spinel CdIn2Se4 (Fd-3m) / DFT-PBE / G_VRH: 16.32 GPa / VRH-averaged elastic modulus E: 44.25 GPa / C11: 61.30 GPa / C12: 46.23 GPa / C44: 27.18 GPa / Hill-averaged Poisson ratio: 0.356
ordered AlP₀.₅As₀.₅ (R3m, rhombohedral) / GFN1-xTB (tight binding) / G_VRH: 33.58 GPa / VRH-averaged elastic modulus E: 86.63 GPa / relative energy vs. the Cm polymorph: -3.45 meV/atom / Hill-averaged Poisson ratio: 0.290 / empirically estimated Vickers hardness: 5.071 GPa / vL (polycrystal): 6.056 km s⁻¹